Formula, Symmetry, System, Functional, Remark, Result
Ti(OiPr)4 adsorbed on bare Al(111), -, "undissociated, 0.69 molecules/nm²", r²SCAN+rVV10, some Bader basins are ill defined, "Q_Bader(adsorbate), net -0.80 e"
amorphous In-Ga-O with In:Ga = 1:2, -, "O atom (of a hydroxyl; neighbours Ga at 1.87 Å (which has 4 O), Ga at 2.20 Å (5 O), Ga at 2.31 Å (5 O); H at 1.008 Å; 1.01 Å from the defect) at interstitial H (charge +1; as a hydroxyl; nearest metals Ga at 2.2 Å, Ga at 2.4 Å, Ga at 2.7 Å, Ga at 2.7 Å and Ga at 2.8 Å)", r²SCAN with half a core hole, such values missed their lab check; a learned potential made the glass; includes a lasting rearrangement of the glass, change in oxygen K-edge X-ray absorption onset energy from that of the same atom without the defect 1.36 eV; centre-of-gravity shift of the O K-edge absorption spectrum with respect to the same atom in the defect-free cell 1.23 eV
AuAl2, Fm-3m, "Co migration by the vacancy mechanism, on Al's site, paired with a vacancy of Al", r2SCAN, this method missed its lab check, extrinsic diffusion activation energy (fixed vacancy concentration) 0.80 eV
single Y adatom on monolayer WSe₂, -, -, transition-state theory on rev-vdW-DF2, "the same calculation in r2SCAN+rVV10 missed its lab check on barriers; a closer site of lower spin may have been missed; assumes that the spin changes freely along the path; the prefactor is assumed, and may be tenfold off", adatom hop rate per path along the easy diffusion direction at 25 °C 110000 s⁻¹; adatom hop rate per path along the easy diffusion direction at 100 °C 4.9e+06 s⁻¹; adatom hop rate per path along the easy diffusion direction at 250 °C 4.1e+08 s⁻¹; adatom hop rate per path along the easy diffusion direction at 400 °C 5.1e+09 s⁻¹
4H-SiC(0001) surface with each topmost Si atom terminated by one OH group, -, "band of the antisymmetric Mo-O stretch of O bonded to Mo (mixed with the Si-O stretch of O bonded to Mo and Si; one mode per cell) at the reacting site after the step O-H* + MoO2Cl2 → O-MoO2Cl* + HCl, cell area 1.0 nm²", rev-vdW-DF2, not checked against measurements; an idealized termination; the product may have lower forms, infrared intensity per cell for polarization perpendicular to the surface 96 km/mol
electron-impact fragmentation of AsH₂(NiPr₂) gas into the cation AsH(NiPr₂)⁺ and the atomic anion H⁻, -, -, PBE0-D3(BJ)//ωB97X-D3(BJ), not checked against measurements, thermochemical onset at 0 K 8.55 eV
clean (0001) surface of ruthenium, -, "band of the C-C stretch of CH3 bonded to C (mixed with the rock of CH3 bonded to C; skeletal bend at S bonded to C and three Ru; one mode per cell) at the reacting site after the step EtSH → SEt* + H* (EtSH dissociates at a bond to H), cell area 1.0 nm²", PBEsol, not checked against measurements; the product may have lower forms, infrared intensity per cell for polarization perpendicular to the surface 0.7 km/mol
molybdenum disilicide, "I4/mmm, #139", "vacancy-assisted rhodium migration, initial Rh substitution on the Si sublattice with an Si vacancy, most stable pair places Rh on a Mo site, chemical-potential bounds set by the pure elements or zero vacancy formation energy, no other compounds considered", r2SCAN, this method missed its lab check; may not be converged with the cell's size; an upper bound; diffusion in real samples may be far faster, "Ea for diffusion, equilibrium cv, Mo-rich 2.05 eV; Ea for diffusion, equilibrium cv, Si-rich 2.75 eV"
zircon-type ZrSiO₄, -, "Y_Zr-Y_Zr pair, charge -1, spin 1/2, about Cs symmetry, nucleus: O with 1 Si at 1.61 Å, 1 Y at 2.23 Å and 1 Zr at 2.23 Å, 2.97 Å from the atom with the most spin, mean of 2 alike", r²SCAN on HSE06 geometries, -, net spin within the atom's Voronoi cell 0.034 electrons
bare α-Al2O3(0001), -, "Cl atom (bonded to Al of the surface; one of 2 alike) of reacted SiCl2 (split into Si (on O) and 2 × Cl (on Al)), coverage 0.73 per nm²", HSE06 ΔSCF on r²SCAN+rVV10 geometries, not checked against measurements; other products may be lower, Cl 2p3/2 binding energy shift relative to Cl bonded to Si in gas-phase SiCl₂ -3.18 eV
otherwise adsorbate-free GaSb(110) surface, -, "reaction C2H5* → H* + C2H4(g) (β-hydride elimination; the group's β H atom goes to a surface Sb atom that is three or more bonds from its site) at two bonded surface atoms (Ga-C2H5 and bare Sb), 1.58 nm² surface cell", HSE06-D3(BJ)//r²SCAN+rVV10, "not checked against measurements; its electronic state is in doubt; the path ends above the lowest product, and the step's own rise may be far lower", effective energy barrier including the desorption step (largest climb from any state to any later state) 2.07 eV
BN in the cubic F-43m structure with 1.56% of the B atoms replaced by Mg (1.3×10²¹ cm⁻³), -, "periodic neutral impurities, r2SCAN lattice of the undoped host, spin-orbit coupling neglected", HSE06 on r²SCAN geometries, not checked against measurements; its carriers are neither clearly free nor bound, "CBM shift upon doping, with host-core alignment 0.018 eV; unfolded spectral weight of the conduction band minimum 98 %; proportion of the CBM wavefunction residing on Mg 1.2 %"
o-hafnium dioxide, "Pca2₁, #29", "Si_Hf-F_O pair, charge 0, spin 1/2, on the O site with 3 Hf at a mean 2.10 Å, about C1 symmetry, nucleus: O with 3 Hf at 2.09 to 2.16 Å, 2.51 Å from the atom with the most spin", HSE06, this charge is never the stable one; the electron may be partly the host's own, isotropic ¹⁷O hyperfine constant A_iso -36.0 MHz; electron–nuclear dipolar coupling constant T for ¹⁷O (A∥ = A_iso + 2T) -5.07 MHz; oxygen-17 quadrupole coupling constant (QCC) 1.53 MHz; ηQ 0.69; net spin within the atom's Voronoi cell 0.046 electrons; s-projected spin magnetization within the atom's PAW sphere 0.004 electrons
ruthenium monosilicide, "Pm-3m, #221", "sheared along [001] on (110) with all other stress components relaxed to a constant 2 GPa hydrostatic tension, stress and strain in excess of their hydrostatic values", r2SCAN, not checked against measurements; approximate; only a few wavevectors were tested, σ_true at first loss of stability (by phonon softening) 10.2 GPa; engineering shear strain at the onset of instability 11.5 %
quartz (silicon dioxide), "P3₂21, #154", "point defect Ag_Si, charge +1, spin 1, about C1 symmetry, nucleus: O with 2 Si at 1.60 to 1.62 Å, 2.54 Å from the atom with the most spin", r²SCAN on HSE06 geometries, "a lower, rearranged state exists; may be spin-contaminated; in a test radical the isotropic part was over 25% off the all-electron value", isotropic ¹⁷O hyperfine constant A_iso -3.77 MHz; electron–nuclear dipolar coupling constant T for ¹⁷O (A∥ = A_iso + 2T) -8.72 MHz
zinc-blende GeSi, F-43m, "Cd on Si's site, ordered model, charge -2, no free-carrier scattering, 1e20 defects/cm³", HSE06 (partly with r²SCAN force constants) + T-matrix and Boltzmann transport, "the same calculation in r2SCAN missed its lab check on dopants that give free carriers; the real, disordered material conducts heat much less well", average phonon-defect scattering rate at 0.5 THz 0.032 ns⁻¹; average phonon-defect scattering rate at 1 THz 0.78 ns⁻¹; average phonon-defect scattering rate at 1.5 THz 18 ns⁻¹; average phonon-defect scattering rate at 2 THz 170 ns⁻¹; average phonon-defect scattering rate at 3 THz 110 ns⁻¹; average phonon-defect scattering rate at 4 THz 78 ns⁻¹
amorphous oxide with a metal composition of In:Ga:Zn = 3:1:2, -, "O atom (neighbours Ga at 1.85 Å (which has 3 O), Zn at 1.95 Å (4 O), In at 2.08 Å (5 O); 3.04 Å from the defect) at an O vacancy with one H 2.2 Å away (charge 0; as H on metal; the missing O was bonded to 2 In and 1 Ga; the metals nearest to the vacant site are Ga at 1.7 Å, In at 2.0 Å, In at 2.4 Å, Ga at 3.4 Å and Zn at 3.5 Å)", LAK on r²SCAN geometries, a learned potential made the glass; this form is never the stable one in HSE06, s-projected atomic spin population (PAW sphere) 0.006 electrons; p-projected spin density integrated over the atomic PAW sphere 0.046 electrons
SiH₂I₂* → SiH₂I* + I* on Si-terminated C54-TiSi₂(111) with preadsorbed CH₃CH(CH₃)O at 4.4 nm⁻², -, surface cell area 1.36 nm², harmonic transition-state theory on optB88-vdW//rev-vdW-DF2, "the same calculation in rev-vdW-DF2 missed its lab check on clean surfaces' barriers; the surface itself rearranges; the layer rearranges into a lower form than its reference; an adsorbed state may be short-lived; the layer has a lower arrangement that the search missed; counts from the reactant's rearranged layer; the top may be too high, as its layer is in a higher form than the reactant's; the search may have missed a lower arrangement of the layer; getting through the layer probably has a higher barrier; no saddle, and the path may rise further", log10 of the forward rate constant in s⁻¹ at 200 °C -1.0; log10 of the forward rate constant in s⁻¹ at 300 °C 1.2; log10 of the forward rate constant in s⁻¹ at 400 °C 2.7
the gas-phase ligand exchange Ta(N(CH3)2)5 + SiH2Cl2 → TaH(N(CH3)2)4 + SiHCl2N(CH3)2, -, -, transition-state theory with Eckart tunneling on ωB97M-V//ωB97X-D3(BJ), "not checked against measurements; overstated, as the saddle lies below the reactants", base-10 logarithm of the limiting high-pressure rate constant k∞ in cm³ molecule⁻¹ s⁻¹ at 100 °C -18.8; base-10 logarithm of the limiting high-pressure rate constant k∞ in cm³ molecule⁻¹ s⁻¹ at 200 °C -18.6; base-10 logarithm of the limiting high-pressure rate constant k∞ in cm³ molecule⁻¹ s⁻¹ at 300 °C -18.4; base-10 logarithm of the limiting high-pressure rate constant k∞ in cm³ molecule⁻¹ s⁻¹ at 400 °C -18.3
intermetallic Ni₂Al₃, "P-3m1, #164", "I bound to the Ni vacancy, 4 Ni and 5 Al around I, with one Al hop giving V_Al + Al_Ni", r2SCAN, -, "I vibrational energy ħω (lowest of three modes, frozen host lattice) 13 meV; intermediate ħω of the three localized I modes in a rigid host lattice 17 meV; highest of the three localised-mode energies of iodine (frozen host) 21 meV"
reorganized amorphous Si₃N₄ network with fluorine and NH present, -, "one impact of a neutral 25 eV Ne atom, normal incidence aimed 1.77 Å from H and 1.30 Å from N, the first 0.7 Å above the top and the second at the top, slab at 0 K, host's highest atom as depth zero with negative values above it", r²SCAN molecular dynamics, "one trajectory, not a mean; a learned potential made the glass", Ek(slab) after 26.5 fs 8.54 eV; Ek(slab) after 36.4 fs 8.32 eV; Ek(slab) after 53.6 fs 6.30 eV; Ek(slab) after 70.6 fs 8.51 eV; Ek(slab) after 88.8 fs 9.92 eV; Ek(slab) after 106.4 fs 8.65 eV
carbon, "Fd-3m, #227", "V_C-S_C pair, charge -1, spin 1/2, about D3d symmetry, nucleus: C with 4 C at 1.54 to 1.56 Å, 3.13 Å from the atom with the most spin, mean of 6 alike", r²SCAN on HSE06 geometries, -, net spin within the atom's Voronoi cell 0.016 electrons
intermetallic Ru₂Al₃, "I4/mmm, #139", "point defect Zr_Al, energetically preferred site among the inequivalent ones", RPBE on r²SCAN geometries, not checked against measurements, solution energy of Zr relative to bulk Zr and bulk Al -0.11 eV
clean (110) surface of molybdenum, -, "band of the antisymmetric Mo-N stretch of N bonded to C and three Mo (the higher in wavenumber of 2 such; one mode per cell) at the reacting site after the step NMe2* → NMe* + CH3* (earlier: NMe2 is adsorbed alone), cell area 1.1 nm²", rev-vdW-DF2, not checked against measurements; the product may have lower forms, infrared intensity per cell for polarization perpendicular to the surface 0.0 km/mol